Computed values

Task: estimate the r²SCAN+D3(BJ) result for CsNaPtAs2 (Cmcm).
Answer: me* 1.20 mₑ

Task: estimate the r²SCAN+D3(BJ) result for a 2D slab of HgNO3I (Pnma) (1 layer).
Answer: me* 2.14 mₑ

Task: estimate the TASK result for MgCdSn2O6 (R3).
Answer: me* 0.30 mₑ

Task: estimate the r²SCAN result for CsRbInBiI6 (F-43m).
Answer: me* 0.10 mₑ

Task: estimate the r²SCAN result for MgY2GeO6 (R-3).
Answer: me* 2.41 mₑ

Task: estimate the mBEEF result for Ga2Al2NP3 (R3m).
Answer: me* 0.17 mₑ

Task: estimate the r²SCAN result for Cu2CdGeS3Se (Cm).
Answer: me* 0.11 mₑ

Task: estimate the rev-vdW-DF2 result for BaSiSe3 (C2/m).
Answer: me* 0.74 mₑ

Q: What does r²SCAN give for CdGaSbTe (R3m) (remark: doubtful: the gap is so narrow that the bands may be inverted)?
A: The me* is 0.02 mₑ.

Task: estimate the r²SCAN result for ordered In0.2Ga0.8P (I-4m2).
Answer: me* 0.26 mₑ

Task: estimate the PBEsol result for RbCdInI4Br2 (C2).
Answer: me* 0.51 mₑ

Q: What does r²SCAN+D3(BJ) give for SnTeS4 (Pmn2_1) (remark: doubtful)?
A: The me* is 0.25 mₑ.

Task: estimate the MS-PBEl result for Ti2PtS4Se2 (Cm) (remark: doubtful).
Answer: me* 1.09 mₑ

Task: estimate the rVV10 result for a sheet of HgSe (Pnma) (3 layers).
Answer: me* 0.10 mₑ

Task: estimate the PBEsol result for Zr4Fe2Pt2SbAs3 (C2).
Answer: me* 0.52 mₑ

Task: estimate the SCAN+rVV10 result for Sn2GeS2Se4 (C2/m).
Answer: me* 0.29 mₑ

Task: estimate the PBEsol result for Mg2AgGaSe4 (I-42m).
Answer: me* 0.13 mₑ

Q: What does PBEsol give for K4ZnAsP (R3m)?
A: The me* is 0.25 mₑ.

Q: What does PBEsol give for HfZrTi2O8 (I-4)?
A: The me* is 4.95 mₑ.

Q: What does r²SCAN+D3(BJ) give for CaCdI4 (C2/m) (remark: doubtful)?
A: The me* is 0.60 mₑ.

Q: What does N12 give for Ti2Pd2GaSb (I-42d) (remark: doubtful)?
A: The me* is 0.88 mₑ.

Q: What does mBEEF give for CdGeTeO6 (P312)?
A: The me* is 0.29 mₑ.

Task: estimate the vdW-DF2 result for Pb3Sn2STe4 (R3m).
Answer: me* 0.17 mₑ

Task: estimate the rev-vdW-DF2 result for AsP3Se6 (Cm).
Answer: me* 0.12 mₑ